Compound & Space group & Case & Theory & Remark & Result \\
\hline
one gallium atom on an unsupported, defect-free monolayer of 1T-PtS$_2$ & - & - & HSE06+rVV10 on r²SCAN+rVV10 geometries & the same calculation in r2SCAN+rVV10 missed its lab check; at its deepest site the atom has taken the place of one Pt, which it pushed off & −ΔE$_{ads}$ at the most stable site, relative to the free atom 2.88 eV \\
amorphous SiO2 with 4.1 OH per nm² & - & band of the bend of OH bonded to Si (the highest in wavenumber of 3 such; one mode per cell) at the reacting site before the step O-H* + SiMe3(OEt) → O-SiMe2(OEt)* + CH4, 1.5 nm² cell & r²SCAN+rVV10 & not checked against measurements; one small patch, and a learned potential made the glass & surface-normal component of the infrared intensity per cell 29 km/mol \\
GaAs(110) with OH and H coadsorbed one per site on all first-layer Ga and As atoms respectively & - & band of the Ga-O stretch of O bonded to Ga and Si (mixed with the Si-O stretch of O bonded to Ga and Si; one mode per cell) at the reacting site after the step O-H* + SiMe3(NMe2) → O-SiMe3* + HNMe2, 1.4 nm² cell & DFT (PBEsol) & not checked against measurements; the product may have lower forms & surface-normal component of the infrared intensity per cell 0.5 km/mol \\
hexagonal C1 W1 & P$\bar{6}$m2, #187 & freestanding (0001) thin film (t = 0.71 nm), 5 atomic layers, both faces W-terminated, with 6.8 N atoms/nm² adsorbed in an ordered layer on the top face, 300 K, current along [11-20] & RPBE on rescaled r²SCAN geometries & not checked against measurements & width-normalised Sharvin conductance G$_{Sh}$/W 5.86 G₀/nm; ballistic conductance per unit cross-sectional area 0.635 ×10¹⁵ S/m²; bulk-normalized ballistic conductance per area 2.31; σ/σ$_{bulk}$ in the constant relaxation time approximation with τ = τ$_{bulk}$ 2.07; ballistic conductance ratio G/G$_{clean}$ (same crystallographic direction) 1.12 \\